Simulation summary

Ni2Zn3Ge in Fd-3m
functional: revTPSS
density: 8.38 g/cm^3
electronic density of states at the Fermi level N(E_F): 0.32 per eV per atom
measured: density = 7.96 g/cm³ (Ni2SiZn3 type, X-ray density, X-ray diffraction)

B1 NbC
functional: r2SCAN+rVV10
density: 7.78 g/cm^3
crystal binding energy relative to isolated atoms: 7.91 eV/atom
electronic density of states at the Fermi level N(E_F): 0.348 per eV per atom
measured: density = 7.76 g/cm³ (NaCl type), cohesive energy = 384 kcal/mol

PdSe2 in C2/c
functional: r2SCAN
density: 6.96 g/cm^3
signed distance to the hull of all other phases (positive above): -36 meV per atom
crystal binding energy relative to isolated atoms: 3.37 eV/atom
measured: PdSe2 (distorted pyrite-type orthorhombic, Pbca): density = 6.77 g/cm³

LuIrSi in Pnma
functional: r2SCAN
density: 12.87 g/cm^3
signed distance to the hull of all other phases (positive above): -86 meV per atom
crystal binding energy relative to isolated atoms: 6.56 eV/atom
electronic density of states at the Fermi level N(E_F): 0.28 per eV per atom

Sn3Te4 in R-3m
functional: optB86b-vdW
density: 6.43 g/cm^3
signed distance to the hull of all other phases (positive above): 23 meV per atom
electronic density of states at the Fermi level N(E_F): 0.55 per eV per atom

Y2ZnO4 in Fd-3m
functional: r2SCAN
density: 5.13 g/cm^3
signed distance to the hull of all other phases (positive above): 196 meV per atom
crystal binding energy relative to isolated atoms: 6.05 eV/atom

PrPa2O6 in Immm
functional: r2SCAN
density: 9.34 g/cm^3
signed distance to the hull of all other phases (positive above): 5 meV per atom
electronic density of states at the Fermi level N(E_F): 0.35 per eV per atom

CaNi2O3(O2) in Pmmn
functional: r2SCAN
density: 3.87 g/cm^3
signed distance to the hull of all other phases (positive above): 161 meV per atom
crystal binding energy relative to isolated atoms: 4.59 eV/atom